Simulation summary

Cd1 S2 Zn1 (11-20) [No. 156], film thickness 3.9 Å by HSE06@PBE -> electron affinity 3.33 eV
wurtzite MgO [P63mc], (10-10) surface, 8.6 Å film by GGA-PBE -> electron affinity 2.56 eV [observed: MgO (Fm-3m): electron affinity 0.85 eV]
Cl4 H2 Mg3 (100) [No. 139], film thickness 14.6 Å by GGA-PBE -> electron affinity 3.37 eV
Ge1 Sb2 Se1 Te3 [No. 160], free-standing 2D crystal, layer count 1 by HSE (remark: doubtful) -> electron affinity 3.97 eV